formula, system, functional, remark, result
bilayer of α-In2Se3-type In2S3 (fourfold side down) midway between AbBcA BcCaB and AbBcA CaAbC stacking, "stacking notation starts at the bottom, capitals mark anions", HSE06-D3(BJ) on r2SCAN+rVV10 geometries, "not checked against measurements; a layer's own planes slip at some shifts, so it may keep its form only by symmetry; sensitive to the layer spacing, which this method didn't relax", energy relative to AbBcA BcCaB stacking 29.99 meV per unit cell
a bilayer of α-In2Se3-type Ga2Se3 (fourfold side down) in AbBcA CaAbC stacking, "sites lettered from the bottom, anions in capitals", r2SCAN+rVV10, not checked against measurements, energy relative to AbBcA BcCaB stacking 3.5 meV per unit cell; potential step (top vacuum minus bottom vacuum) -2498.8 mV; Δne transferred from the lower to the upper layer -1.85 ×10¹² cm⁻²